Simulation summary

At the RPBE//rev-vdW-DF2 level, the loss of one I atom from adsorbed CH₃CH₂I to the Ru(0001) surface, leaving C₂H₅* and I*, at a chlorine precoverage of 5.9 atoms per nm² (A = 1.02 nm²) (remark: not checked against measurements) shows an energy of reaction with all species adsorbed separately of -0.48 eV.